DFT results

1. AlTi₃N₂ MAX phase (0001), slab: large: the study of adsorption in BEEF-vdW (on RPBE's structures) BEEF-vdW ensemble spread of the O* binding energy 0.41 eV
2. tetragonal TiNi₄As₂ (211) [P4₂/mnm, tetragonal]: RPBE RPBE adsorption energy of H -0.54 eV, RPBE adsorption energy of N -0.51 eV, RPBE adsorption energy difference E_ads(H) − E_ads(N) -0.03 eV
3. monoclinic Mg₂Hg₂Te₃Se [C2, monoclinic]: r²SCAN+rVV10 G 13 GPa, Young modulus 36 GPa
4. tetragonal Sc₁₀C₃Bi₄ [I4/mmm, tetragonal]: r²SCAN cell volume per atom 20.2 A^3/atom